Simulation summary

wurtzite GaN with 25% Sc on the cation sublattice, the Sc atoms occupying only every other basal plane, Ga36Sc12N48 supercell, zero stress; DFT-HSE06 (remark: the same calculation in r2SCAN+rVV10 missed its lab check); optical dielectric constant normal to the c-axis 5.37; optical dielectric constant along the c-axis 5.39
wurtzite AlN with Mg on 12.5% of the cation sites and Hf on 12.5% of the cation sites, with the dopants confined to every second basal plane, stress-free, Al36Mg6Hf6N48 cell; DFT-HSE06 (remark: the same calculation in r2SCAN+rVV10 missed its lab check); optical dielectric constant normal to the c-axis 4.52; optical dielectric constant along the c-axis 4.68
wurtzite polymorph of Al0.75Sc0.25N with P substituting for 4.17 of every 100 anions, σ = 0, single SQS configuration, Al36Sc12P2N46; DFT (LDA) (remark: the same calculation in r2SCAN+rVV10 missed its lab check); optical dielectric constant normal to the c-axis 5.44; optical dielectric constant along the c-axis 5.76
wurtzite AlN with Dy on 33.3% of the cation sites, stress-free, one quasi-random Al32Dy16N48 cell; DFT-HSE06 (remark: the same calculation in r2SCAN+rVV10 missed its lab check); optical dielectric constant normal to the c-axis 5.01; optical dielectric constant along the c-axis 5.11
wurtzite AlN with As on 8.33% of the anion sites, stress-free, Al48N44As4 cell; DFT (LDA) (remark: the same calculation in r2SCAN+rVV10 missed its lab check); optical dielectric constant normal to the c-axis 5.03; optical dielectric constant along the c-axis 5.42
wurtzite AlN alloyed with Sc at 8.33% of the cation sites, σ = 0, single SQS configuration, Al44Sc4N48; r2SCAN+rVV10 (remark: this method missed its lab check); optical dielectric constant normal to the c-axis 4.39; optical dielectric constant along the c-axis 4.60
wurtzite AlN alloyed with Lu at 16.7% of the cation sites, (0001) epitaxial film, -1% biaxial strain, alloy modeled by one Al40Lu8N48 SQS; DFT (LDA) (remark: the same calculation in r2SCAN+rVV10 missed its lab check); optical dielectric constant normal to the c-axis 4.96; optical dielectric constant along the c-axis 5.17
wurtzite Ga0.75Sc0.25N alloyed with Y at 12.5% of the cation sites, σ = 0, single SQS configuration, Ga30Sc12Y6N48; DFT-PBEsol (remark: the same calculation in r2SCAN+rVV10 missed its lab check); optical dielectric constant normal to the c-axis 6.40; optical dielectric constant along the c-axis 6.63